DFT results

Crystal; Symmetry; Theory; Result
CaScPdPt; F-43m, no. 216; r²SCAN; "ε_2 at 3 eV excluding the intraband (Drude) term 4.9; ε_2 at 5 eV excluding the intraband (Drude) term 9.2"
Sc5MgNi4; P4/mmm; r²SCAN; "ε_2 at 0.5 eV excluding the intraband (Drude) term 51; ε_2 at 0.75 eV excluding the intraband (Drude) term 24; ε_2 at 1 eV excluding the intraband (Drude) term 15; ε_2 at 1.25 eV excluding the intraband (Drude) term 10; ε_2 at 1.5 eV excluding the intraband (Drude) term 8.6; ε_2 at 2 eV excluding the intraband (Drude) term 9.4"
WRh9Ga2; P4/mmm; r²SCAN; "ε_2 at 3 eV excluding the intraband (Drude) term 23; ε_2 at 5 eV excluding the intraband (Drude) term 7.1"
Sr3Ru2Sn7; Cmmm, no. 65; r²SCAN; "ε_2 at 3 eV excluding the intraband (Drude) term 12; ε_2 at 5 eV excluding the intraband (Drude) term 6.9"